[SevenNet-l3i5 (machine-learned potential)] monoclinic gold copper oxide (Au3Cu5O4) (C2, No. 5): frequency of the lowest Γ-point optical mode (negative values denote imaginary frequencies) = 14.72 cm^-1
[rSCAN] tetragonal ordered Sn0.5Si0.5C (P-4m2, No. 115), +3% biaxial strain in the (110) plane: frequency of the lowest Γ-point optical mode (negative values denote imaginary frequencies) = 233.6 cm^-1
[SevenNet-l3i5+D3(BJ) (machine-learned potential)] triclinic YTaBr7F (P1, No. 1): frequency of the lowest Γ-point optical mode (negative values denote imaginary frequencies) = 25.03 cm^-1
[rigid-ion Morse (force field)] rutile SnO2 (P42/mnm), +1.6% uniaxial strain along [001]: frequency of the lowest Γ-point optical mode (negative values denote imaginary frequencies) = 171.0 cm^-1
[PBE+D3(BJ)] 2H-WSe2 (P63/mmc), -1.5% biaxial strain in the (0001) plane: frequency of the lowest Γ-point optical mode (negative values denote imaginary frequencies) = 28.00 cm^-1, direction-averaged optical dielectric constant = 13.09
[PET-OMat-S (machine-learned potential)] YGaN2 (R-3m): frequency of the lowest Γ-point optical mode (negative values denote imaginary frequencies) = 76.84 cm^-1
[SevenNet-0 (machine-learned potential)] HfW2S3Se3, freestanding sheet, +0.5% biaxial strain in its plane: frequency of the lowest Γ-point optical mode (negative values denote imaginary frequencies) = 51.26 cm^-1
[PET-OMAD-S (machine-learned potential)] tetragonal InYAs2N4 (P-4m2, No. 115): frequency of the lowest Γ-point optical mode (negative values denote imaginary frequencies) = -425.0 cm^-1